Computed values

| Formula | System | Method | Remark | Thermochemical threshold Eth(0 K) [eV] |
|---|---|---|---|---|
| the gas-phase dissociative electron attachment e⁻ + LaMe3 → LaMe2 + CH3⁻ | - | CCSD(T)//ωB97X-D3(BJ) | not checked against measurements | 2.65 |
| dissociative electron capture by gaseous FSO3H to give OSFO2⁻ and atomic hydrogen | parent molecule: fluorosulfonic acid | B2GP-PLYP-D3(BJ)//ωB97X-D3(BJ) | not checked against measurements | -0.62 |
| gas-phase ion-pair dissociation e⁻ + RhHCl → RhH⁺ + Cl⁻ + e⁻ | - | ωB97M-V//ωB97X-D3(BJ) | not checked against measurements | 7.89 |
| the gas-phase dissociative electron attachment e⁻ + EtPO3H2 → CH3CHP(O)(OH)2⁻ + H | parent molecule: ethylphosphonic acid | CCSD(T)//ωB97X-D3(BJ) | not checked against measurements | 2.65 |
| gas-phase dissociative ionization e⁻ + Y(SMe)3 → Y(SMe)2 + SMe⁺ + 2 e⁻ | - | PBE0-D3(BJ)//ωB97X-D3(BJ) | not checked against measurements | 12.92 |
| electron attachment to an isolated RuH2(PF3)4 molecule with dissociation into neutral RuH2(PF3)3 and the PF3⁻ anion | - | ωB97M-V//ωB97X-D3(BJ) | not checked against measurements | 2.25 |
| the gas-phase dissociative electron attachment e⁻ + RhF(NH2) → RhF + NH2⁻ | - | CCSD(T)//ωB97X-D3(BJ) | not checked against measurements; a ground state's spin is unsure | 2.14 |
| dissociative electron capture by gaseous CF2I2 to give CFI2⁻ and atomic fluorine | - | ωB97M-V//ωB97X-D3(BJ) | not checked against measurements | 2.31 |
| gas-phase ion-pair formation e⁻ + SnH2(NHMe2) → SnH(NHMe2)⁺ + H⁻ + e⁻ | - | ωB97M-V//ωB97X-D3(BJ) | not checked against measurements | 7.91 |
| gas-phase reaction e + WF2Cl2 → WFCl2 + F⁺ + 2e | - | CCSD(T)//ωB97X-D3(BJ) | not checked against measurements | 22.26 |
| gas-phase reaction e + NbO(OH)3 → Nb(OH)3 + O⁺ + 2e | - | CCSD(T)//ωB97X-D3(BJ) | not checked against measurements; a ground state's spin is unsure | 21.41 |
| gas-phase electron-impact dissociative ionization W(CO)2(NH3) + e⁻ → CO⁺ + W(CO)(NH3) + 2e⁻ | - | ωB97M-V//ωB97X-D3(BJ) | not checked against measurements | 16.07 |
| electron-impact cracking of CF3Br gas to CF3⁺ + Br + 2e⁻ | - | r²SCAN-D4//ωB97X-D3(BJ) | - | 12.03 |
| gas-phase dissociative ionization e⁻ + InCl2(OMe) → InCl(OMe)⁺ + Cl + 2 e⁻ | - | r²SCAN-D4//ωB97X-D3(BJ) | not checked against measurements | 11.49 |
| gas-phase dissociative ionization e⁻ + Ti(OtBu) → Ti⁺ + OtBu + 2 e⁻ | - | B2GP-PLYP-D3(BJ)//ωB97X-D3(BJ) | not checked against measurements; a ground state's spin is unsure; spin-contaminated | 10.79 |
| gas-phase ion-pair dissociation e⁻ + ZrCl3Br → ZrCl2Br⁺ + Cl⁻ + e⁻ | - | ωB97M-V//ωB97X-D3(BJ) | not checked against measurements | 9.10 |